First-principles data

Crystal & Symmetry & Theory & Result \\
\hline
tetragonal Y2NbRuSi2 & P-4m2, tetragonal & r2SCAN meta-GGA & average QTAIM charge of Y 1.48 e; average QTAIM charge of Nb 0.99 e; average QTAIM charge of Ru -0.98 e; average QTAIM charge of Si -1.48 e \\
tetragonal potassium hexafluorostannate(IV) (K2SnF6) & P4_2/mnm, tetragonal & r2SCAN meta-GGA & average QTAIM charge of K 0.92 e; average QTAIM charge of Sn 2.84 e; average QTAIM charge of F -0.78 e \\
orthorhombic Ba2Ag8S7 & Pmn2_1, orthorhombic & r2SCAN meta-GGA & average QTAIM charge of Ag 0.35 e; average QTAIM charge of Ba 1.49 e; average QTAIM charge of S -0.83 e \\
cubic MgNiPdSn & F-43m, cubic & r2SCAN meta-GGA & average QTAIM charge of Mg 1.61 e; average QTAIM charge of Ni -0.60 e; average QTAIM charge of Pd -1.12 e; average QTAIM charge of Sn 0.11 e \\
Sr3Ge5 & Cmcm & r2SCAN meta-GGA & average QTAIM charge of Sr 1.34 e; average QTAIM charge of Ge -0.81 e \\
monoclinic Sr2AuAs2 & C2/m, monoclinic & r2SCAN+rVV10 & average QTAIM charge of Sr 1.42 e; average QTAIM charge of Au -0.73 e; average QTAIM charge of As -1.06 e \\
orthorhombic HfPt5 & Cmmm, orthorhombic & r2SCAN meta-GGA & average QTAIM charge of Hf 2.02 e; average QTAIM charge of Pt -0.40 e \\
hexagonal Ca2Mg3Ir & P6_3/mmc, hexagonal & r2SCAN meta-GGA & average QTAIM charge of Ca 1.26 e; average QTAIM charge of Ir -4.22 e \\
monoclinic CsTi3O(PO4)(P2O7)2 & Cm, monoclinic & r2SCAN meta-GGA & average QTAIM charge of Cs 0.94 e; average QTAIM charge of Ti 2.46 e; average QTAIM charge of P 3.90 e; average QTAIM charge of O -1.47 e \\
Ba3Pd4As4 & C2/m & r2SCAN meta-GGA & average QTAIM charge of Ba 1.31 e; average QTAIM charge of Pd -0.41 e; average QTAIM charge of As -0.57 e \\
rhombohedral MnTa4S10 & R3m, rhombohedral & r2SCAN+rVV10 & average QTAIM charge of Mn 1.22 e; average QTAIM charge of Ta 1.86 e; average QTAIM charge of S -0.87 e \\
Ca2TiO4 & Fddd & r2SCAN meta-GGA & average QTAIM charge of Ca 1.60 e; average QTAIM charge of Ti 2.18 e; average QTAIM charge of O -1.35 e \\
cubic SrYPd4 & F-43m, cubic & r2SCAN meta-GGA & average QTAIM charge of Sr 1.27 e; average QTAIM charge of Y 1.69 e; average QTAIM charge of Pd -0.74 e \\
TiV6Mn2 & C2/m & r2SCAN meta-GGA & average QTAIM charge of Ti 1.05 e; average QTAIM charge of V 0.21 e; average QTAIM charge of Mn -1.14 e \\
triclinic PdTeBr2 & P-1, triclinic & r2SCAN+rVV10 & average QTAIM charge of Pd 0.08 e; average QTAIM charge of Te 0.64 e; average QTAIM charge of Br -0.36 e \\
Bi3CoO7 & Ama2 & r2SCAN+U & average QTAIM charge of Bi 2.15 e; average QTAIM charge of Co 1.55 e; average QTAIM charge of O -1.14 e \\
hexagonal Eu5Bi3 & P6_3/mcm, hexagonal & r2SCAN+rVV10 & average QTAIM charge of Eu 1.10 e; average QTAIM charge of Bi -1.84 e \\
tetragonal Ba2Sr4As3O2 & I4/mmm, tetragonal & r2SCAN+rVV10 & average QTAIM charge of Ba 1.34 e; average QTAIM charge of Sr 1.43 e; average QTAIM charge of As -1.81 e; average QTAIM charge of O -1.50 e \\
monoclinic Sc6Bi5Sb & C2/m, monoclinic & r2SCAN+rVV10 & average QTAIM charge of Sc 1.55 e; average QTAIM charge of Bi -1.53 e; average QTAIM charge of Sb -1.66 e \\
Cu2AgAu2Al2 & C2/m & r2SCAN meta-GGA & average QTAIM charge of Cu -0.61 e; average QTAIM charge of Ag -0.22 e; average QTAIM charge of Au -1.00 e; average QTAIM charge of Al 1.72 e \\
tetragonal Ti2Fe2IrPtGa2 & P-4m2, tetragonal & r2SCAN meta-GGA & average QTAIM charge of Ti 1.45 e; average QTAIM charge of Fe -0.12 e; average QTAIM charge of Ir -1.68 e; average QTAIM charge of Pt -1.62 e; average QTAIM charge of Ga 0.32 e \\
tetragonal Mn4Co5Ga & P4/mmm, tetragonal & r2SCAN meta-GGA & average QTAIM charge of Mn 0.49 e; average QTAIM charge of Co -0.44 e; average QTAIM charge of Ga 0.20 e \\
monoclinic RuSb4 & C2/c, monoclinic & r2SCAN+rVV10 & average QTAIM charge of Ru -0.40 e; average QTAIM charge of Sb 0.10 e \\
orthorhombic Pt3Cu & Cmmm, orthorhombic & r2SCAN meta-GGA & average QTAIM charge of Pt -0.15 e; average QTAIM charge of Cu 0.45 e \\
tetragonal SrPd12 & I4/mmm, tetragonal & r2SCAN meta-GGA & average QTAIM charge of Sr 1.44 e; average QTAIM charge of Pd -0.12 e \\
Nb3Mn3Ge2Si & P-62m & r2SCAN meta-GGA & average QTAIM charge of Nb 0.94 e; average QTAIM charge of Mn 0.27 e; average QTAIM charge of Ge -1.29 e; average QTAIM charge of Si -1.06 e \\
orthorhombic LiYbSb & Pnma, orthorhombic & r2SCAN meta-GGA & average QTAIM charge of Li 0.85 e; average QTAIM charge of Yb 1.32 e; average QTAIM charge of Sb -2.17 e \\
cubic FeCoIrZn & F-43m, cubic & r2SCAN meta-GGA & average QTAIM charge of Fe 0.60 e; average QTAIM charge of Co 0.13 e; average QTAIM charge of Ir -1.11 e; average QTAIM charge of Zn 0.38 e \\
cubic LaRuGa3 & Pm-3m, cubic & r2SCAN meta-GGA & average QTAIM charge of La 1.40 e; average QTAIM charge of Ru -0.83 e; average QTAIM charge of Ga -0.19 e \\
RuPt2Sn4 & R-3m & r2SCAN meta-GGA & average QTAIM charge of Ru -0.50 e; average QTAIM charge of Pt -1.15 e; average QTAIM charge of Sn 0.70 e \\
tetragonal CuCrTaO6 & P4_2nm, tetragonal & r2SCAN+U & average QTAIM charge of Cu 1.47 e; average QTAIM charge of Cr 2.14 e; average QTAIM charge of Ta 3.04 e; average QTAIM charge of O -1.11 e \\
trigonal Ba10Sr6Ca & P-31m, trigonal & r2SCAN meta-GGA & average QTAIM charge of Ba 0.25 e; average QTAIM charge of Sr -0.28 e; average QTAIM charge of Ca -0.85 e \\